DFT results

With DFT-r2SCAN, we obtain for tetragonal CaNi2Ge2 (I4/mmm) a transmittance of daylight through a film 10 nm thick of 45 %, a plasmonic quality −ε1/ε2 at 633 nm of 0.19, a reflectance at 633 nm of 44 %, a contrast of the reflectance between polarisations at 633 nm of 9 points, a mean ε2 of the transitions between bands from 800 to 2500 nm of 21.2 and a mean absorption of a small sphere in water from 700 to 1350 nm of 8.7 μm² per μm³.